Simulation summary

WHf₂TiO₈ in C222 was studied in DFT-r2SCAN (remark: doubtful: it includes the strain energy of another functional's geometry), where its ΔH_mix relative to WTi₃O₈ (C222) and WHf₃O₈ (C222) equals -40.56 meV per atom.